Simulation summary

r²SCAN+rVV10 predicts that the reaction La-O + HF → La-F + H-O of one molecule with one La-O bond in amorphous La2Si2O7 network (at one 2.38 Å bond picked for a low transition state, with the attacked La bonded to 6 O, and the leaving O to 1 Si and 2 La at angles of 105° and 138° to the bond, in the product) (remark: a learned potential made the glass; other bonds change too; the molecule falls apart with no barrier; the attacked bond doesn't fully break) has a Bader charge of the attacked La of 2.24 e, a Bader charge of the leaving O of -1.50 e, a Bader charge of the molecule's F of -0.83 e and a Bader charge of the transferred H of 0.64 e.
r²SCAN+rVV10 predicts that the reaction La-O + NH3 → La-NH2 + H-O of one molecule with one La-O bond in amorphous LaAlO3 network (product state at one 2.28 Å bond chosen for a low-energy transition state, attacked La bonded to 6 O, leaving O bonded to 3 La at 103° and 114° to that bond) (remark: a learned potential made the glass; other bonds change too; the attacked bond doesn't fully break) has a Bader charge of the attacked La of 2.14 e, a Bader charge of the leaving O of -1.32 e, a Bader charge of the molecule's N of -1.58 e and a Bader charge of the transferred H of 0.59 e.